Computed values

PBEsol predicts that the Pt_3 cluster on Mo(110) with a 1/2 ML (2×1) O overlayer in threefold hollows (lowest-energy isomer located, incl. any surface reaction) (remark: the same calculation in r2SCAN+rVV10 missed its lab check; it reacts with the surface, and a lower structure may well be missing) has an E_f/atom, referenced to the bulk metal of 0.00 eV.
rev-vdW-DF2 gives a cluster of 3 Nb atoms on the clean rutile TiO2(110) surface (lowest-energy geometry found, no chemical reaction with the support) (remark: the same calculation in r2SCAN+rVV10 missed its lab check; rests on an intact structure that is metastable against reacting with the surface; depends on the slab's thickness) an E_f/atom, referenced to the bulk metal of 1.68 eV.